Calculated properties

Formula; Space group; System; Functional; Calculated VBM–CBM gap [eV]
HfZr3Ge4; Cm; -; TM; 0.00
Hf2Zr2S3Se5; P3m1; +3% biaxial strain in the (0001) plane; HISS; 1.59